Simulation summary

Q: What does PET-OMAD-S (machine-learned potential) give for neutral Zn on the Te site in ordered Cd0.5Zn0.5Se0.5Te0.5 (R3m) (vs. pure elements, 28 atoms/cell)?
A: The formation energy is 1.86 eV.